Simulation summary

amorphous Ga-Zn oxide (Ga:Zn = 1:1), O atom (neighbours Ga at 1.82 Å (which has 4 O), Zn at 1.97 Å (3 O), Zn at 1.98 Å (4 O); 2.76 Å from the defect) at interstitial H (charge -1; as H on metal; nearest metals Zn at 1.7 Å, Zn at 1.9 Å, Ga at 2.4 Å, Ga at 3.2 Å and Zn at 3.3 Å); LAK ΔSCF on r2SCAN geometries (remark: not checked against measurements; a learned potential made the glass; usually not the lowest form at this charge; without the cell's charged background, about 0.2 eV higher per unit of positive charge); O 1s core-level shift (CLS) from the mean O binding energy in the pristine film -0.60 eV
amorphous Si₃N₄ with areal densities of 4.3 × 10¹⁴ NH₂/cm² and 4.3 × 10¹⁴ NH/cm², O atom (in CO; bonded to C) of reacted CO (inserted into a surface Si-N bond), coverage 0.86 per nm²; PBEsol ΔSCF on r2SCAN+rVV10 geometries (remark: not checked against measurements; one small patch, and a learned potential made the glass; the surface is metastable, as it has a lower form; other products may be lower); chemical shift ΔEb of the oxygen 1s binding energy relative to oxygen bonded to carbon in CO vapour -7.84 eV
GeO2 on Ge(111), O atom (bonded to 2 Ge at 1.73 to 1.74 Å with an angle of 142°; 5.7 Å into the amorphous GeO2 from the interface) in a stack; r2SCAN ΔSCF on HSE06 geometries (remark: atoms' shifts narrowly missed their lab check; one small model of the interface); O 1s chemical shift from the average binding energy in the bulk-like region of the amorphous GeO₂ -0.02 eV
Hf₀.₅Zr₀.₅O₂-on-SiO₂ dielectric stack on the (001) surface of silicon, O atom (bonded to 1 Si at 1.64 Å and 1 Hf at 1.96 Å with an angle of 127°; 2.0 Å into the amorphous SiO2 from the SiO2/Hf0.5Zr0.5O2 interface nearest the channel's upper face) in a stack; HSE06 ΔSCF (remark: atoms' shifts narrowly missed their lab check; one small model of the interface); O 1s binding energy minus its mean inside the amorphous SiO₂ on the top side of the channel -0.72 eV
amorphous In-Ga-Zn-O (In:Ga:Zn = 3:2:1), O atom (neighbours In at 2.06 Å (which has 6 O), In at 2.12 Å (5 O), In at 2.13 Å (6 O), In at 2.18 Å (6 O)), defect-free, quenched sample 1; HSE06 ΔSCF on r2SCAN geometries (remark: not checked against measurements; a learned potential made the glass); O 1s core-level shift (CLS) from the mean O binding energy in the pristine film -0.37 eV
InGaZnO₄ in the amorphous phase, O atom (neighbours Ga at 1.92 Å (which has 4 O), Ga at 1.94 Å (4 O), Zn at 1.99 Å (5 O), In at 2.28 Å (6 O); 2.47 Å from the defect) at an O vacancy (charge +2; the missing O was bonded to 2 In and 1 Ga; nearest metals Ga at 2.4 Å, In at 2.5 Å, In at 2.5 Å, Ga at 3.0 Å and Zn at 3.1 Å); HSE06 ΔSCF on r2SCAN geometries (remark: not checked against measurements; a learned potential made the glass; without the cell's charged background, about 0.2 eV higher per unit of positive charge); O 1s core-level shift (CLS) from the mean O binding energy in the pristine film 0.99 eV
clean m-ZrO₂(1̄11), O atom (bonded to H and C, and to Zr of the surface) of intact adsorbed acetic acid, coverage 0.75 per nm²; HSE06 ΔSCF on r2SCAN+rVV10 geometries (remark: not checked against measurements; at best metastable, as a reacted form is lower); binding-energy shift ΔEb of the O 1s photoemission peak, taking O attached to both H and C in gas-phase AcOH as zero -1.71 eV
Si(001)/SiO₂/HfO₂ structure with aluminum incorporated in the gate dielectric, O atom (bonded to 2 Si at 1.60 to 1.67 Å with an angle of 137°; 3.2 Å from the defect's centre; 1.0 Å into the amorphous SiO2 from the Si/SiO2 interface at the channel's lower face) at a Si dangling bond (backed by three Si) (charge -1; 0.4 Å into the Si from the Si/SiO2 interface at the channel's lower face) in a stack; HSE06 ΔSCF (remark: atoms' shifts narrowly missed their lab check; one small model of the interface); O 1s BE shift vs. the mean BE inside defect-free a-SiO₂ on the channel's top surface -1.15 eV
monoclinic HfO2(001) between TaN(001) electrodes, O atom (bonded to 3 Hf at 1.96 to 2.22 Å; 3.6 Å into the monoclinic HfO2(001) from the electrode's outer plane) in a stack; r2SCAN ΔSCF (remark: atoms' shifts narrowly missed their lab check; one small model of the interface; the stack has a lower, rebuilt form; the shift's zero is unsure by a few tenths of an eV); core-level shift (CLS) of O 1s from its mean binding energy in (001)-oriented monoclinic HfO₂ between 3 and 5.5 Å from the metal 0.31 eV
m-phase ZrO₂(001) on an amorphous SiO₂ layer, O atom (bonded to 2 Si at 1.64 Å with an angle of 143°; 5.1 Å into the amorphous SiO2 from the interface) in a stack; PBEsol ΔSCF on HSE06 geometries (remark: atoms' shifts narrowly missed their lab check; one small model of the interface; includes this model's interface dipole); O 1s binding energy shift with respect to the average peak position within the monoclinic ZrO₂ 2.15 eV; initial-state part of the O 1s shift (relative to the mean line inside the monoclinic ZrO2) 0.35 eV; final-state (screening) part of the O 1s shift (relative to the mean line inside the monoclinic ZrO2) 1.80 eV
bare, unpassivated (100) TiN, O atom (bonded to C) of intact adsorbed CO, coverage 0.86 per nm²; r2SCAN ΔSCF on r2SCAN+rVV10 geometries (remark: not checked against measurements); O 1s XPS chemical shift referenced to O bonded to C in the free CO molecule after addition of the adsorbate-free surface's work function -6.86 eV; O 1s binding-energy shift excluding final-state relaxation, relative to O bound to C in gaseous CO and aligned to the vacuum level by adding the adsorbate-free work function -1.14 eV; O 1s BE shift due to final-state effects, referenced to O bound to C in CO vapor (WF of the adsorbate-free surface added to the BE) -5.72 eV
monoclinic HfO2(001) on amorphous SiO2, O atom (bonded to 1 H at 0.97 Å and 2 Si at 1.74 to 1.75 Å; bonded to the added H; 6.3 Å into the amorphous SiO2 from the interface) at interstitial H (charge +1; 6.7 Å into the amorphous SiO2 from the interface) in a stack; r2SCAN ΔSCF on HSE06 geometries (remark: atoms' shifts narrowly missed their lab check; one small model of the interface); O 1s chemical shift relative to the same atom in the absence of the defect 4.23 eV
rutile stannic oxide, Oᵢ, charge 0, atom: O with 1 O at 1.50 Å and 2 Sn at 2.04 to 2.20 Å, part of the defect; PBEsol ΔSCF on r2SCAN geometries (remark: such values missed their lab check); O 1s BE shift vs. pristine crystal 1.44 eV
α-cristobalite SiO₂(101) surface with 2.4 OSi(CH3)3 and 2.4 OH groups per nm², O atom (in a molecule with no bond to the surface; bonded to H and C; donating an H bond to O) of intact adsorbed HCOOH, coverage 0.61 per nm²; PBEsol ΔSCF on r2SCAN+rVV10 geometries (remark: not checked against measurements; one of several forms of this termination; at best metastable, as a reacted form is lower); binding-energy shift ΔEb of the O 1s photoemission peak, taking O attached to both H and C in gas-phase HCOOH as zero -1.94 eV
TiN(111)/HfO₂(001)/TiN(111) heterostructure with HfO₂ in the monoclinic phase, O atom (bonded to 3 Hf at 2.00 to 2.14 Å; 3.1 Å into the monoclinic HfO2(001) from the electrode's outer plane) in a stack; LAK ΔSCF on r2SCAN geometries (remark: atoms' shifts narrowly missed their lab check; one small model of the interface; the shift's zero is unsure by a few tenths of an eV); core-level shift (CLS) of O 1s from its mean binding energy in (001)-oriented monoclinic HfO₂ between 3 and 5.5 Å from the metal -0.56 eV
a-Al₂O₃ between two TiN(001) contacts (5.2 extra O/nm²), O atom (bonded to 1 H at 1.00 Å and 3 Al at 1.91 to 2.09 Å; bonded to the added H; 3.5 Å into the amorphous Al2O3 from the electrode's outer plane) at interstitial H (2.5 Å into the amorphous Al2O3 from the electrode's outer plane) in a stack; PBEsol ΔSCF on r2SCAN geometries (remark: atoms' shifts narrowly missed their lab check; one small model of the interface; the stack has a lower, rebuilt form; the shift's zero is unsure by a few tenths of an eV); ΔBE(O 1s) vs. the defect-free a-Al₂O₃ average at 3–5.5 Å from the metal 1.05 eV; O 1s core-level shift in the initial-state approximation, referenced to the average over sites 3–5.5 Å from the metal in defect-free a-Al₂O₃ 1.01 eV; total minus initial-state O 1s binding-energy shift, both referenced to the average 3–5.5 Å from the metal in amorphous Al₂O₃ without the defect 0.04 eV
amorphous In-Ga-Zn-O (In:Ga:Zn = 3:1:1), O atom (neighbours Ga at 1.86 Å (which has 4 O), Zn at 1.96 Å (3 O), Zn at 2.08 Å (4 O), In at 2.16 Å (5 O); 2.44 Å from the defect) at an O vacancy holding two H (charge 0; as two H on metals; the missing O was bonded to 2 In and 2 Zn; nearest metals Zn at 1.9 Å, In at 2.2 Å, Zn at 2.5 Å, In at 2.5 Å and Zn at 3.0 Å); HSE06 ΔSCF on r2SCAN geometries (remark: not checked against measurements; a learned potential made the glass); O 1s core-level shift (CLS) from the mean O binding energy in the pristine film 0.85 eV
alpha-aluminium oxide, Rh_Al, charge 0, atom: O with 3 Al at 1.85 to 2.01 Å and 1 Rh at 2.02 Å, 2.0 Å from the defect; PBEsol ΔSCF on r2SCAN geometries (remark: such values missed their lab check); O 1s BE shift vs. pristine crystal 0.11 eV
orthorhombic Hf0.5Zr0.5O2 between TiN(111) electrodes with 5.6 more O per nm², O atom (bonded to 2 Zr at 2.05 to 2.10 Å and 1 Hf at 2.10 Å; 2.9 Å from the defect's centre; 3.6 Å into the orthorhombic Hf0.5Zr0.5O2 from the electrode's outer plane that the polarization points away from) at an O vacancy (1.3 Å outside the electrode's outer plane that the polarization points away from) in a stack; LAK ΔSCF on r2SCAN geometries (remark: atoms' shifts narrowly missed their lab check; one small model of the interface; the oxide has a head-to-head domain wall; the shift's zero is unsure by a few tenths of an eV); core-level O 1s binding-energy shift (relative to the mean line 3 to 5.5 Å from the metal in the orthorhombic Hf0.5Zr0.5O2 without the defect) -0.49 eV
non-crystalline In-Zn oxide of metal composition In:Zn = 1:5, hydroxyl's O at interstitial H (charge +1); r2SCAN ΔSCF (remark: a learned potential made the glass; without the cell's charged background, about 0.2 eV higher per unit of positive charge; most sites include a lasting rearrangement of the glass); site-averaged O 1s CLS (8 sites, site BE minus mean O BE in the defect-free film) 1.77 eV; O 1s chemical shift with respect to the average O 1s binding energy in the defect-free film, lowest of 8 sites 1.30 eV; XPS binding-energy shift of O 1s from the oxygen average in the defect-free film (highest value among 8 sites) 2.48 eV
SiO2 on Si(110), O atom (bonded to 2 Si at 1.61 to 1.64 Å with an angle of 137°; 2.6 Å from the defect's centre; 5.4 Å into the amorphous SiO2 from the interface) at an O vacancy (charge 0; 4.7 Å into the amorphous SiO2 from the interface) in a stack; PBEsol ΔSCF on HSE06 geometries (remark: atoms' shifts narrowly missed their lab check; one small model of the interface); oxygen 1s binding energy minus its average over the interior of the amorphous SiO₂ lacking the defect -0.12 eV; O 1s initial-state shift with respect to the average binding energy in the interior of the amorphous SiO₂ without the defect 0.12 eV; final-state contribution to the O 1s core-level shift relative to the mean line inside defect-free amorphous SiO₂ -0.24 eV
clean Si(100)-p(2×2) surface with asymmetric dimers, O atom (in C5MoO5; bonded to C; O-C 1.14 Å) of reacted Mo(CO)6 (split into C5MoO5 (on Si) and CO (on Si)), coverage 0.85 per nm²; PBEsol ΔSCF on r2SCAN+rVV10 geometries (remark: not checked against measurements; other products may be lower; less sure, as electrons probably drifted into a level that the hole pulls down); core-level O 1s binding-energy shift (relative to O bonded to C in gaseous hexacarbonylmolybdenum) -1.23 eV
SiO₂ on (001)-oriented Si₀.₇₅Ge₀.₂₅ strained to match the silicon lattice, O atom (bonded to 2 Si at 1.64 to 1.65 Å with an angle of 152°; 1.5 Å from the defect's centre; 1.0 Å into the amorphous SiO2 from the interface) at a Ge vacancy (charge 0; 0.5 Å into the Si0.75Ge0.25 from the interface) in a stack; PBEsol ΔSCF on HSE06 geometries (remark: atoms' shifts narrowly missed their lab check; one small model of the interface; the alloy is an ordered stand-in; atoms move off their sites); O 1s chemical shift relative to the same atom in the absence of the defect 0.21 eV; initial-state O 1s binding energy shift relative to the same atom in the defect-free structure 0.26 eV; screening part of the defect-induced O 1s core-level shift (same atom, with vs. without the defect) -0.05 eV
amorphous In-Ga-Zn-O (In:Ga:Zn = 1:1:4), O atom (neighbours Zn at 1.97 Å (which has 3 O), Zn at 1.99 Å (4 O), In at 2.12 Å (6 O), Zn at 2.15 Å (4 O); H at 2.24 Å; 2.04 Å from the defect) at an O vacancy holding one H (charge -1; as H on metal; the missing O was bonded to 4 Zn; nearest metals Zn at 1.5 Å, Zn at 1.7 Å, In at 2.1 Å, Zn at 2.7 Å and Zn at 3.3 Å); LAK ΔSCF on r2SCAN geometries (remark: not checked against measurements; a learned potential made the glass; it may ionize in a larger cell; metals trap two of the electrons, and in HSE06 such forms are almost never as stable as charge +1; without the cell's charged background, about 0.2 eV higher per unit of positive charge); O 1s core-level shift (CLS) from the mean O binding energy in the pristine film -0.90 eV
amorphous In-Ga-Zn-O (In:Ga:Zn = 1:2:1), O atom (neighbours Ga at 1.91 Å (which has 5 O), Ga at 1.94 Å (4 O), Zn at 2.04 Å (4 O), In at 2.14 Å (6 O)), defect-free, quenched sample 4; r2SCAN ΔSCF (remark: not checked against measurements; a learned potential made the glass); O 1s core-level shift (CLS) from the mean O binding energy in the pristine film 0.73 eV
amorphous Al₂O₃ on an amorphous InGaZnO₄ substrate, O atom (bonded to 1 Ga at 1.91 Å, 2 Zn at 2.02 to 2.27 Å and 1 In at 2.25 Å; 2.4 Å from the defect's centre; 5.1 Å into the amorphous InGaZnO4 from the interface) at an O vacancy (charge 0; 6.4 Å into the amorphous InGaZnO4 from the interface) in a stack; r2SCAN ΔSCF on HSE06 geometries (remark: atoms' shifts narrowly missed their lab check; one small model of the interface); oxygen 1s binding energy minus its average over the interior of the amorphous InGaZnO₄ lacking the defect 0.22 eV
monoclinic gallia, Mg_Ga–Hᵢ center, charge 0, on the Ga site with 6 O at 1.94 to 2.07 Å, atom: O with 1 H at 0.98 Å, 2 Ga at 1.91 to 2.09 Å and 1 Mg at 2.19 Å, 1.0 Å from the defect; r2SCAN ΔSCF (remark: such values missed their lab check); O 1s XPS chemical shift vs. the equivalent site in the defect-free crystal 2.05 eV; ΔEB(O 1s) relative to the perfect-crystal O site average 1.83 eV; initial-state contribution to the O 1s core-level shift relative to the same site in the perfect crystal 1.46 eV; final-state term of the O 1s CLS (referenced to the equivalent site in the defect-free bulk) 0.59 eV
amorphous In-Ga-Zn-O (In:Ga:Zn = 1:3:2), O atom (neighbours Ga at 1.85 Å (which has 4 O), Ga at 1.89 Å (4 O), Zn at 1.98 Å (4 O)), defect-free, quenched sample 1; HSE06 ΔSCF on r2SCAN geometries (remark: not checked against measurements; a learned potential made the glass); O 1s core-level shift (CLS) from the mean O binding energy in the pristine film 0.11 eV
HfO₂(1̄11) (monoclinic, hydroxylated, 2.3 terminal OH nm⁻² + 2.3 bridging OH nm⁻²), O atom (in C5H6HfO; bonded to H and Hf, and to Hf of the surface) of the adsorbed product of the step (O)2Hf(C5H5)(NMe2)* + H2O → (O)2Hf(C5H5)(OH)* + HNMe2 (earlier: HfCp(NMe2)3 binds at O-H and loses NMe2 as HNMe2, then the grafted group loses NMe2 as HNMe2 to another O-H), coverage 0.76 per nm²; HSE06 ΔSCF on r2SCAN+rVV10 geometries (remark: not checked against measurements; the product may have lower forms); O 1s binding energy shift relative to O bonded to 2 H in gas-phase H₂O -3.36 eV
amorphous Y2O3 on amorphous SiO2, mean line of the regular O atoms inside the amorphous SiO2 in a stack; r2SCAN ΔSCF on HSE06 geometries (remark: one small model of the interface; includes this model's interface dipole); O 1s chemical shift from the average binding energy in the bulk-like region of the amorphous Y₂O₃ 3.41 eV
HfO₂ (amorphous) on MoS₂ (monolayer), O atom (bonded to 4 Hf at 2.09 to 2.71 Å; 2.7 Å from the defect's centre; 3.4 Å into the amorphous HfO2 from the interface) at an O dangling bond (backed by one Hf) (charge -1; 2.0 Å into the amorphous HfO2 from the interface) in a stack; PBEsol ΔSCF on HSE06+D3(BJ) geometries (remark: atoms' shifts narrowly missed their lab check; one small model of the interface); oxygen 1s binding energy minus its average over the interior of the amorphous HfO₂ lacking the defect -0.53 eV; O 1s initial-state shift with respect to the average binding energy in the interior of the amorphous HfO₂ without the defect -0.45 eV; final-state contribution to the O 1s core-level shift relative to the mean line inside defect-free amorphous HfO₂ -0.08 eV
non-crystalline Ga-Zn oxide of metal composition Ga:Zn = 5:1, O atom (neighbours Ga at 1.90 Å (which has 4 O), Ga at 1.95 Å (5 O), Ga at 2.01 Å (5 O), Zn at 2.03 Å (5 O)), defect-free, quenched sample 1; HSE06 ΔSCF on r2SCAN geometries (remark: not checked against measurements; a learned potential made the glass); O 1s core-level shift (CLS) from the mean O binding energy in the pristine film 0.36 eV